- SnTi$_{2}$Se$_{6}$ in C2/m: DFT-HSE06 calculated bandgap 0.5 eV
- Y2Cl2IBr3 in P1: SCAN calculated bandgap 4.0 eV
- Cd$_{2}$Si$_{2}$P$_{3}$Sb in C2: DFT-HSE06 calculated bandgap 1.5 eV
- CsKSe in P4/nmm: DSH calculated bandgap 3.9 eV
- rock-salt GaP in Fm-3m: TASK calculated bandgap 0.0 eV; vs expt.: GaP (phase not stated): band gap 2.32 eV (77 K)
- KNa$_{2}$PO$_{4}$ in I-42m: DFT-PBEsol calculated bandgap 4.3 eV
- LuCo4Au in F-43m: WC calculated bandgap 0.0 eV
- MgBe$_{2}$SeS$_{2}$ in Cc: DFT-HSE06 calculated bandgap 3.8 eV
- hexagonal InSc4SiC2 in P-6m2, #187, constrained to the Sc4InGeC2 lattice: DFT-HSE06 calculated bandgap 0.0 eV
- DyMn$_{2}$O$_{6}$ in P-31m: PBEsol+SOC calculated bandgap 0.0 eV
- Na$_{2}$Ga$_{2}$O$_{2}$SSe in Pm: DFT-PBEsol calculated bandgap 2.3 eV
- VMo$_{3}$Cu$_{4}$Al$_{4}$ in I4mm: DFT-HSE06 calculated bandgap 0.0 eV